Computed values

Formula  Case  Theory  Remark  Nuclear quadrupole coupling constant C_Q of ¹⁷O [MHz]
amorphous Ga-Zn oxide (Ga:Zn = 1:1)  O atom (bonded to 2 Ga and 1 Zn; 3.16 Å from the defect) at interstitial H (charge -1; as a hydroxyl; nearest metals Zn at 2.4 Å, Zn at 2.5 Å, Ga at 2.6 Å, Ga at 2.8 Å and Zn at 3.0 Å)  HSE06 on r2SCAN geometries  such values missed their lab check; a learned potential made the glass; metals trap two of the electrons; includes a lasting rearrangement of the glass  5.03
amorphous indium zinc oxide with an atomic In:Zn ratio of 5:1  O atom (bonded to 4 In; 3.03 Å from the defect) at an O vacancy holding one H (charge +1; as H on metal; the missing O was bonded to 3 In; nearest metals In at 2.0 Å, In at 2.3 Å, In at 2.3 Å, Zn at 3.0 Å and In at 3.4 Å)  HSE06 on r2SCAN geometries  such values missed their lab check; a learned potential made the glass  -2.28